O vacancy near the SiO2/strained-Si0.75Ge0.25(001) interface, strain set by Si, 2.0 Å into the amorphous SiO2 from interface 1, total charge 0, reaction: Si-Si + HCl → Si-Cl + H-Si | DFT-r2SCAN (remark: one path at one site in one model; may include a change elsewhere in the stack; not checked against measurements) | ΔE_IS vs. neutral site + HCl(g): 0.70 eV | transition-state energy, E_TS, with the bare neutral site and HCl in the gas phase as the energy zero: 1.63 eV | energy of the reaction-path end point relative to the neutral site and HCl at infinite separation: -0.64 eV
O vacancy near the interface of monoclinic HfO2(001) on amorphous SiO2, 6.0 Å into the amorphous SiO2 from interface 1, total charge 0, reaction: Si-Si + HCl → Si-Cl + H-Si | r2SCAN+rVV10 (remark: one path at one site in one model; the reactants have a lower arrangement; not checked against measurements) | ΔE_IS vs. neutral site + HCl(g): -0.05 eV